PBE0-D3(BJ)//ωB97X-D3(BJ) predicts that the gas-phase dissociative electron attachment e⁻ + HfF2(NMe2) → HfF(NMe2)⁻ + F (remark: not checked against measurements) has a thermochemical threshold E_th(0 K) of 6.33 eV.
ωB97M-V//ωB97X-D3(BJ) predicts that the gas-phase dissociative ionization e⁻ + IrCp(CO)(NMe3) → IrCp(NMe3) + CO⁺ + 2 e⁻ (remark: not checked against measurements) has a thermochemical threshold E_th(0 K) of 16.92 eV.
ωB97M-V//ωB97X-D3(BJ) gives the gas-phase dissociative electron attachment e⁻ + Ru(Me-amd)(CO) → Ru(Me-amd)⁻ + CO (Me-amd: N,N'-dimethylacetamidinato) (remark: not checked against measurements; far from the other functionals) a thermochemical threshold E_th(0 K) of 1.90 eV.
B2GP-PLYP-D3(BJ)//ωB97X-D3(BJ) gives the CFClBr + I⁻ channel of DEA to gaseous CFClBrI (remark: not checked against measurements) a thermochemical threshold E_th(0 K) of -1.08 eV.
CCSD(T)//ωB97X-D3(BJ) gives the gas-phase DEA channel RuI(CO)3 + e⁻ → RuI(CO)2⁻ + CO (remark: not checked against measurements) a thermochemical threshold E_th(0 K) of -1.69 eV.
r²SCAN-D4//ωB97X-D3(BJ) gives electron-impact ion-pair formation from gas-phase TiCl3(NC4H8) yielding TiCl3⁻ and rearranged NC4H8⁺ (ligand: pyrrolidino) (remark: not checked against measurements) a thermochemical threshold E_th(0 K) of 6.73 eV.
PBE0-D3(BJ)//ωB97X-D3(BJ) predicts that the gas-phase dissociative ionization e⁻ + RhCp(C2H4)(CO) → RhCp(C2H4) + CO⁺ + 2 e⁻ (remark: not checked against measurements) has a thermochemical threshold E_th(0 K) of 16.21 eV.
B2GP-PLYP-D3(BJ)//ωB97X-D3(BJ) gives the OsOF2 + O⁻ channel of DEA to gaseous OsO2F2 (remark: not checked against measurements) a thermochemical threshold E_th(0 K) of 3.51 eV.
ωB97M-V//ωB97X-D3(BJ) predicts that the gas-phase dissociative electron attachment e⁻ + GeH2F → GeHF⁻ + H (remark: not checked against measurements) has a thermochemical threshold E_th(0 K) of 0.88 eV.
B2GP-PLYP-D3(BJ)//ωB97X-D3(BJ) predicts that the gas-phase dissociative ionization e⁻ + (SiMe2OMe)2O → CH3OSi(CH3)OSi(CH3)2OCH3 + CH3⁺ + 2 e⁻ (parent molecule: 1,3-dimethoxytetramethyldisiloxane) (remark: not checked against measurements) has a thermochemical threshold E_th(0 K) of 13.75 eV.
B2GP-PLYP-D3(BJ)//ωB97X-D3(BJ) predicts that the gas-phase dissociative electron attachment e⁻ + mmp → CH3OCH2C(CH3)2 + O⁻ (parent molecule: 1-methoxy-2-methyl-2-propoxyl radical) (remark: not checked against measurements) has a thermochemical threshold E_th(0 K) of 2.45 eV.
PBE0-D3(BJ)//ωB97X-D3(BJ) gives the gas-phase dissociative ionization e⁻ + NiCl2(OMe2) → NiCl(OMe2) + Cl⁺ + 2 e⁻ (remark: not checked against measurements; the double hybrid and the other functionals disagree) a thermochemical threshold E_th(0 K) of 16.37 eV.
B2GP-PLYP-D3(BJ)//ωB97X-D3(BJ) gives the formation of rearranged Zn(OAc)⁻ and neutral Cl by DEA to ZnCl(OAc) in the gas phase (remark: not checked against measurements) a thermochemical threshold E_th(0 K) of 2.58 eV.
PBE0-D3(BJ)//ωB97X-D3(BJ) gives the gas-phase dissociative electron attachment e⁻ + AlH2Ph → AlH2⁻ + Ph (remark: not checked against measurements) a thermochemical threshold E_th(0 K) of 2.80 eV.
CCSD(T)//ωB97X-D3(BJ) gives the gas-phase dissociative ionization e⁻ + AsH2(SiMe3) → AsH2 + SiMe3⁺ + 2 e⁻ (remark: not checked against measurements) a thermochemical threshold E_th(0 K) of 9.18 eV.
B2GP-PLYP-D3(BJ)//ωB97X-D3(BJ) gives the gas-phase dissociative electron attachment e⁻ + Ti(C5Me5)(OMe)3 → Ti(OMe)3⁻ + C5Me5 (remark: not checked against measurements) a thermochemical threshold E_th(0 K) of 3.32 eV.